Computed values

formula & symmetry & system & method & bulk modulus B [GPa] & observed \\
\hline
Cu2HfVO4 (copper hafnium vanadium oxide) & P4/mmm & - & PET-OMat-S (machine-learned potential) & 188 & - \\
Ni & - & relaxed from fcc & DFT-PBE & 196 & bulk modulus = 180 GPa (fcc) \\
TiO2 (titanium oxide) & P4_2/mnm & with the lattice vectors of SnO2 & PET-OMAD-S+D3(BJ) (machine-learned potential) & 99 & unstrained TiO2 (rutile, P42/mnm): bulk modulus = 224 GPa \\
antifluorite GeMg2 & - & with the lattice vectors of Mg2Si & DFT (r2SCAN) & 59 & unstrained GeMg2 (Fm-3m): bulk modulus = 54.6 GPa (Voigt average from measured stiffnesses) \\
ordered AlP0.75As0.25 & R3m & - & GFN1-xTB (tight binding) & 69 & - \\
LaOs3Si2 & P6/mmm & - & PET-OMat-S (machine-learned potential) & 203 & - \\
Mg4O8SiTi & F-43m & - & DFT-PBEsol & 171 & - \\
Co-Cu compound CoCu3 & P6_3/mmc & - & EAM (force field) & 133 & - \\